First-principles data

PBEsol (partly with r2SCAN force constants) + T-matrix and Boltzmann transport run on 3C-carborundum (F-43m, No. 216), Pd_Si defect, charge state +2, free-carrier scattering neglected, defect concentration 1 × 10²⁰ cm⁻³ (remark: the same calculation in r2SCAN missed its lab check on dopants that give free carriers; the defect's scattering is probably a little low; may not be converged in the phonon mesh; from a small supercell, whose images affect the defect strongly) finished: 200 K lattice thermal conductivity = 250 W m-1 K-1, 400 K lattice thermal conductivity = 150 W m-1 K-1, 600 K lattice thermal conductivity = 109 W m-1 K-1
HSE06 (partly with r2SCAN force constants) + T-matrix and Boltzmann transport run on zincite (zinc monoxide), H_O defect, defects of charge +1 at 1×10²⁰ cm⁻³, no scattering by free electrons or holes, mean over crystal directions (remark: the same calculation in r2SCAN missed its lab check on dopants that give free carriers; the defect's scattering is probably a little low; rough, as an atom is too loosely held to be harmonic) finished: 200 K lattice thermal conductivity = 39.8 W m-1 K-1, 400 K lattice thermal conductivity = 22.6 W m-1 K-1, 600 K lattice thermal conductivity = 15.5 W m-1 K-1
HSE06 (partly with r2SCAN force constants) + T-matrix and Boltzmann transport run on ZnInGaO4 (R3m), Ti on Zn's site, ordered model, charge +2, no free-carrier scattering, 1e20 defects/cm³, averaged over directions (remark: the same calculation in r2SCAN missed its lab check on dopants that give free carriers; the defect's scattering is probably a little low; the real, disordered material conducts heat much less well) finished: 200 K lattice thermal conductivity = 35.2 W m-1 K-1, 400 K lattice thermal conductivity = 15.7 W m-1 K-1, 600 K lattice thermal conductivity = 10.2 W m-1 K-1
HSE06 (partly with r2SCAN force constants) + T-matrix and Boltzmann transport run on c-boron nitride, P_B defect, neutral, defect concentration 1 × 10²⁰ cm⁻³ (remark: the same calculation in r2SCAN missed its lab check; from a small supercell, whose images affect the defect strongly) finished: 200 K lattice thermal conductivity = 781 W m-1 K-1, 400 K lattice thermal conductivity = 322 W m-1 K-1, 600 K lattice thermal conductivity = 263 W m-1 K-1
HSE06 (partly with r2SCAN force constants) + T-matrix and Boltzmann transport run on rock-salt magnesium monoxide, Sn_Mg defect, charge state +2, free-carrier scattering neglected, defect concentration 1 × 10²⁰ cm⁻³ (remark: the same calculation in r2SCAN missed its lab check on dopants that give free carriers; the defect's scattering is probably a little low) finished: 200 K lattice thermal conductivity = 55.0 W m-1 K-1, 400 K lattice thermal conductivity = 30.3 W m-1 K-1, 600 K lattice thermal conductivity = 20.4 W m-1 K-1
r2SCAN + T-matrix and Boltzmann transport run on c-boron monoarsenide, S_As defect, charge state +1, free-carrier scattering neglected, defect concentration 1 × 10²⁰ cm⁻³ (remark: this method missed its lab check on dopants that give free carriers) finished: 200 K lattice thermal conductivity = 347 W m-1 K-1, 400 K lattice thermal conductivity = 211 W m-1 K-1, 600 K lattice thermal conductivity = 161 W m-1 K-1
r2SCAN + T-matrix and Boltzmann transport run on zinc-blende gallium monoarsenide, Sn_Ga defect, charge state +1, free-carrier scattering neglected, defect concentration 1 × 10²⁰ cm⁻³ (remark: this method missed its lab check on dopants that give free carriers; the defect's scattering is probably a little low) finished: 200 K lattice thermal conductivity = 51.7 W m-1 K-1, 400 K lattice thermal conductivity = 26.0 W m-1 K-1, 600 K lattice thermal conductivity = 17.0 W m-1 K-1
PBEsol (partly with r2SCAN force constants) + T-matrix and Boltzmann transport run on diamond-cubic germanium (Fd-3m, No. 227), Br_Ge defect, charge state +1, free-carrier scattering neglected, defect concentration 1 × 10²⁰ cm⁻³ (remark: the same calculation in r2SCAN missed its lab check on dopants that give free carriers; rough, as its electronic state depends on the k-points; the host's gap nearly or wholly closes in this functional) finished: 200 K lattice thermal conductivity = 33.5 W m-1 K-1, 400 K lattice thermal conductivity = 19.9 W m-1 K-1, 600 K lattice thermal conductivity = 14.1 W m-1 K-1
r2SCAN + T-matrix and Boltzmann transport run on beta-trisilicon tetranitride, C_N defect, site: N 2c (3-fold axis), charge state: -1, 1E20 defects/cc, w/o free-carrier scattering, directional avg. (remark: this method missed its lab check on dopants that give free carriers; the defect's scattering is probably a little low; the change in the bonds probably reaches beyond the atoms calculated; this method makes the pure crystal's conductivity far too high) finished: 200 K lattice thermal conductivity = 311 W m-1 K-1, 400 K lattice thermal conductivity = 124 W m-1 K-1, 600 K lattice thermal conductivity = 75.9 W m-1 K-1
HSE06 (partly with r2SCAN force constants) + T-matrix and Boltzmann transport run on zinc-blende Ge0.5Si0.5, H_i defect, modeled as ordered, q = -1 defects at 1E20/cm³, no phonon scattering by electrons or holes (remark: the same calculation in r2SCAN missed its lab check on dopants that give free carriers; from a small supercell, whose images affect the defect strongly; the real, disordered material conducts heat much less well) finished: 200 K lattice thermal conductivity = 122 W m-1 K-1, 400 K lattice thermal conductivity = 66.8 W m-1 K-1, 600 K lattice thermal conductivity = 47.4 W m-1 K-1
r2SCAN + T-matrix and Boltzmann transport run on 2H-aluminium nitride, O_i defect, defects of charge -2 at 1×10²⁰ cm⁻³, no scattering by free electrons or holes, mean over crystal directions (remark: this method missed its lab check on dopants that give free carriers; the defect's scattering is probably a little low) finished: 200 K lattice thermal conductivity = 166 W m-1 K-1, 400 K lattice thermal conductivity = 95.5 W m-1 K-1, 600 K lattice thermal conductivity = 70.7 W m-1 K-1
r2SCAN + T-matrix and Boltzmann transport run on 3C-gallium monophosphide, H_P defect, uncharged, H shifted off its lattice site, akin to an interstitial next to a vacancy, 1E20 defects per cm³ (remark: this method missed its lab check) finished: 200 K lattice thermal conductivity = 45.5 W m-1 K-1, 400 K lattice thermal conductivity = 25.7 W m-1 K-1, 600 K lattice thermal conductivity = 18.8 W m-1 K-1
r2SCAN + T-matrix and Boltzmann transport run on alpha-Al2O3 (R-3c), P on Al's site, charge +2, no free-carrier scattering, 1e20 defects/cm³, averaged over directions (remark: this method missed its lab check on dopants that give free carriers; the defect's scattering is probably a little low) finished: 200 K lattice thermal conductivity = 64.5 W m-1 K-1, 400 K lattice thermal conductivity = 24.8 W m-1 K-1, 600 K lattice thermal conductivity = 16.2 W m-1 K-1
r2SCAN + T-matrix and Boltzmann transport run on diamond cubic elemental silicon, Te_Si defect, q = +1, 1 unpaired spin, defect density 1e20 cm⁻³, without phonon-carrier scattering (remark: this method missed its lab check on dopants that give free carriers; leaves out scattering by the defect's spin or reorientation; sensitive to a small gap between the defect's levels) finished: 200 K lattice thermal conductivity = 82.7 W m-1 K-1, 400 K lattice thermal conductivity = 49.7 W m-1 K-1, 600 K lattice thermal conductivity = 36.5 W m-1 K-1
HSE06 (partly with r2SCAN force constants) + T-matrix and Boltzmann transport run on monoclinic hafnium dioxide (P21/c, No. 14), P_Hf defect, charge state +1, off-center P, free-carrier scattering neglected, defect concentration 1×10²⁰ cm⁻³, directionally averaged (remark: the same calculation in r2SCAN missed its lab check on dopants that give free carriers; the defect's scattering is probably a little low; the host's anharmonic force constants fit less well than usual) finished: 200 K lattice thermal conductivity = 11.8 W m-1 K-1, 400 K lattice thermal conductivity = 7.03 W m-1 K-1, 600 K lattice thermal conductivity = 5.20 W m-1 K-1
HSE06 (partly with r2SCAN force constants) + T-matrix and Boltzmann transport run on α-gallia, Mo_Ga defect, defects of charge +3 at 1×10²⁰ cm⁻³, no scattering by free electrons or holes, mean over crystal directions (remark: the same calculation in r2SCAN missed its lab check on dopants that give free carriers; the defect's scattering is probably a little low; the change in the bonds probably reaches beyond the atoms calculated) finished: 200 K lattice thermal conductivity = 18.7 W m-1 K-1, 400 K lattice thermal conductivity = 9.28 W m-1 K-1, 600 K lattice thermal conductivity = 6.37 W m-1 K-1